| Crystal | Symmetry | Functional | Remark | Alloy formation enthalpy from the P4/mmm parent compounds Y<sub>2</sub>IrAuC and Y<sub>2</sub>IrAgC [meV/atom] |
|---|---|---|---|---|
| Y4Ir2AgAuC2 | I4/mmm | PET-OMat-S (machine-learned potential) | doubtful: the cell and its end members may not have kept one structure | -0.210 |